Computed values

Within r2SCAN meta-GGA, Ti4FeCo5Ga2 in Amm2 (remark: doubtful) is found to have a net moment of 0.48 μB per atom.
Within WC, the ZrTi₂ (101̄0) surface in P6/mmm (d_slab = 16.1 Å) is found to have a density of states within about 0.2 eV of the Fermi level of 1.343 states/eV per atom.
An Al atom occupying a Si lattice site (Al(Si)) (site 3 of 5) in ordered Ge₀.₅Si₂.₅N₄ in Pm (on 1 of 10 sublattice sites) was studied in PET-OMat-S (machine-learned potential), where its substitution energy equals 0.72 eV.
Within MACE-MPA-0+D3(BJ) (machine-learned potential), ZnInAlO₄ in Imma is found to have an energy of formation of -2.21 eV per atom.
A nanosheet of Bi₃Sb₃Se₃Te₅S was studied in HSE06 hybrid DFT (remark: doubtful: it includes the strain energy of another functional's geometry), where its energy of mixing from BiSbSeTe2 and BiSbSeS2 as such sheets equals -3.409 meV/atom.
Within r2SCAN meta-GGA, ordered SrHf₀.₅Ti₀.₅O₃ in I4/m (remark: doubtful) is found to have a hole mass (harmonic mean over directions) of 1.749 m_e.
the alpha-trimagnesium dibismuthide (112̄0) surface in P3̄m1 (d_slab = 4.7 Å) was studied in revPBE+D3(BJ), where its surface energy equals 0.71 J/m².
Within r2SCAN meta-GGA, CoNiSi₂ in Pmm2 (remark: doubtful: it includes the strain energy of another functional's geometry) is found to have an energy of formation of -0.37 eV per atom.
Within DFT (PBE), a neutral Hf-site vacancy (V(Hf)) (site 1 of 3) in ordered Hf₀.₇₅Zr₀.₂₅O₂ in P1 (calculated in a cell of 24 atoms) is found to have a net spin moment of the cell of 4 μB and a largest spin moment on one atom of 0.624 μB.
A vanadium atom occupying a Ge lattice site (next to 2 S and 2 Se) in ordered GeS₀.₅Se₁.₅ in C2 (on 1 of 12 sublattice sites) was studied in DFT (PBEsol), where its calculated widest gap near the Fermi level equals 0.555 eV and its calculated gap between filled and empty levels equals 0.555 eV.
Within MACE-MPA-0 (machine-learned potential), TiWV₂Ge₈ in C222 is found to have a transverse speed of sound in a polycrystal of 3.503 km/s and an elastic Debye temperature of 466.5 K.
Within BLYP, the Mn₂CoNi (1 1 0) surface in P4/mmm (d_slab = 8.1 Å) (remark: doubtful: it includes the strain energy of another functional's geometry) is found to have a surface energy of 1.79 J/m².
Within PET-OMat-S+D3(BJ) (machine-learned potential), a Sc atom occupying a Sn lattice site (Sc(Sn)) in ordered Sn₀.₂₅Si₀.₇₅C in P3m1 (+1.5% biaxial strain in the (0001) plane (indexed on the ordered cell), 1 in 4) is found to have a substitution energy of -0.80 eV.
A nanosheet of Bi₂SSeTe in R3m (thickness of 2 layers) was studied in PBE+D3(BJ), where its mean distance to the nearest neighbour equals 2.895 Å, its height between the outermost atoms equals 16.73 Å and its mean spacing of the layers equals 9.568 Å.
Within SevenNet-l3i5 (machine-learned potential), a S atom occupying a P lattice site (S(P)) in BaPtP in P2₁3 (on 1 of 8 sublattice sites) is found to have a substitution energy of -0.22 eV.
SnGeSiN₄ in P2₁/m was studied in PET-OMat-S (machine-learned potential) (remark: without LO-TO splitting), where its top optical phonon equals 935 cm⁻¹.
Within DFT (PBEsol), NbWCN in Pmm2 (under -4.5% of biaxial strain in the (010) plane (on the ordered crystal's own axes)) is found to have a density of states within about 0.4 eV of the Fermi level of 0.146 states/eV per atom.
Within r²SCAN+rVV10, the (100) surface of PbSnS2 in C2/m (20.6 Å film) is found to have an electron affinity of 3.70 eV.
The (11-20) surface of InBP2 in R3m (7.3 Å film) was studied in DFT-LDA, where its electron affinity equals 4.66 eV.
AuBi2 in Fm-3m was studied in PW91, where its mean Fermi velocity equals 12.83 10⁵ m/s.
A neutral Se-site vacancy (V(Se)) (next to 2 Bi and 1 Sb) in BiSbSeTe₂ in P1 (30-atom cell, chemical potentials of the pure elements) was studied in PBE+D3 (remark: doubtful: it includes the strain energy of another functional's geometry), where its defect formation energy equals 1.53 eV.
Al2PAs in Pmc21 was studied in DFT (PBEsol), where its energy of formation equals -0.50 eV per atom.
Within r2SCAN meta-GGA, the ZrMoN₂ (112̄0) surface in P6̄m2 (d_slab = 6.0 Å) is found to have a calculated band gap of 0.00 eV.
MgCd₅Te₆ in P3m1 was studied in r2SCAN meta-GGA, where its lattice constant a equals 4.623 Å and its lattice constant c equals 22.71 Å.
the B₂NP (112̄0) surface in R3m (d_slab = 8.7 Å) was studied in GLLB-SC, where its calculated band gap equals 0.88 eV.
An Al atom occupying a Zn lattice site (Al(Zn)) (site 3 of 3) in CoZn₃O₄ in Pm (on 1 of 12 sublattice sites) was studied in DFT (PBE) (remark: doubtful), where its density of states within about 0.4 eV of the Fermi level equals 0.142 states/eV per atom.
Within DFT (PBE), ordered CdS₀.₂Se₀.₈ in R3m is found to have a lowest optical phonon at the zone centre (negative if imaginary) of 24.63 cm⁻¹.
Within HSE06@PBE, a (010) thin film of InAl₂P₃ (roughly 12 Å in thickness, corresponding to a {110} face of the cubic parent) is found to have an ionization potential of 5.97 eV.
the LiInAsCl (112̄0) surface in R3m (d_slab = 6.3 Å) was studied in SCAN, where its calculated band gap equals 1.30 eV.
MoSeTe in P6₃mc was studied in PBE+D3(BJ), where its energy of formation equals -0.47 eV per atom.
the CoNi₂Si₆ (1 0 0) surface in Immm (d_slab = 3.8 Å) was studied in vdW-DF-C09, where its work function equals 4.59 eV.
Within rVV10, a nanosheet of Ge₄NF₄Cl in Cm (1-layer slab) is found to have a mean distance to the nearest neighbour of 1.999 Å, a height between the outermost atoms of 3.731 Å, a lattice constant a of 4.912 Å and a lattice constant b of 8.179 Å.